Calculated properties

ScSb5 (space group P21/m) by r²SCAN => density 6.18 g cm⁻³, decomposition energy (negative if stable) 222 meV/atom, atomisation energy per atom 2.93 eV/atom, DOS at E_F 0.32 per eV per atom
ordered AgTe₀.₅S₁.₅ (space group Cc) by r²SCAN+rVV10 => density 5.39 g cm⁻³, decomposition energy (negative if stable) -4 meV/atom, atomisation energy per atom 3.08 eV/atom